Within vdW-DF-cx, selenium substituting for iodine (Se(I)) (site 3 of 3) in monoclinic LuSbI6 (space group C2, no. 5) (1 in 24) (remark: doubtful: it includes the strain energy of another functional's geometry) is found to have a substitution energy of 1.92 eV.